DFT results

crystal & case & method & remark & minimum F-Ta distance between adsorbate F and surface Ta [Å] \\
\hline
WF6 on θ-TaN(0001), clean Ta-terminated slab & coverage 1.12 per nm², intact & rev-vdW-DF2 & the surface is metastable, as it has a lower form; at best metastable, as a reacted form is lower in r2SCAN+rVV10 & 2.06 \\